Co4AgCu3 (I4/mmm) (+1.6% uniaxial strain along [001]) was studied in EAM (force field), where its E_strain equals 0.611 meV atom⁻¹ and its uniaxial normal stress (compression negative) equals 1.033 GPa.

Within PET-OMat-S (machine-learned potential), Ruddlesden–Popper Ca3Mn2O7 (Cmc2_1) (+3% uniaxial strain along [001], other dimensions held) is found to have an E_strain of 5.838 meV atom⁻¹ and a uniaxial normal stress (compression negative) of 5.193 GPa.

A 2D sheet of InGaSe2 (+0.8% uniaxial strain in its plane, at right angles to a shortest lattice vector) was studied in PBE, where its E_strain equals 0.281 meV atom⁻¹ and its uniaxial membrane stress (negative in compression) equals 0.429 N/m.

BaSr2Ti2SnO9 (P3m1) (+1% biaxial strain in the (11-20) plane) was studied in rigid-ion Morse (force field), where its E_strain equals 2.586 meV atom⁻¹ and its mean in-plane stress (negative in compression) equals 3.200 GPa.

Within MACE-MPA-0 (machine-learned potential), GeSi3 (Pm) (-4.5% biaxial strain in the (001) plane) is found to have an E_strain of 52.90 meV atom⁻¹ and a mean in-plane stress (negative in compression) of -9.312 GPa.

Cd2SeS (P-4m2) (+2% uniaxial strain along [100]) was studied in CHGNet 0.3.0+D3(BJ) (machine-learned potential), where its E_strain equals 0.490 meV atom⁻¹ and its uniaxial normal stress (compression negative) equals 0.323 GPa.

Within r2SCAN+D3(BJ), alpha-SnO (P4/nmm) (+2.4% biaxial strain in the (001) plane) is found to have an E_strain of 10.67 meV atom⁻¹ and a mean in-plane stress (negative in compression) of 4.213 GPa.

Within PET-MAD-S 1.6 (machine-learned potential), PbSi4C5 (R3m) (+2.4% biaxial strain in the (0001) plane) is found to have an E_strain of 19.06 meV atom⁻¹ and a mean in-plane stress (negative in compression) of 10.37 GPa.

In2S3 (R-3m) (+1.5% biaxial strain in the (0001) plane) was studied in LDA, where its E_strain equals 4.375 meV atom⁻¹ and its mean in-plane stress (negative in compression) equals 2.163 GPa.

Within Stillinger-Weber (force field), Zn6SeS2Te3 (P31m) (+1.6% biaxial strain in the (0001) plane, other dimensions held) is found to have an E_strain of 8.246 meV atom⁻¹ and a mean in-plane stress (negative in compression) of 3.202 GPa.

Within CHGNet 0.3.0 (machine-learned potential), a 2D sheet of C (-1.2% biaxial strain in its plane) is found to have an E_strain of 9.138 meV atom⁻¹ and a mean normal membrane stress (tension positive) of -5.059 N/m.

Ni2AlSb (P4mm) (+3% biaxial strain in the (100) plane, other dimensions held) was studied in PBE (remark: doubtful), where its E_strain equals 20.93 meV atom⁻¹.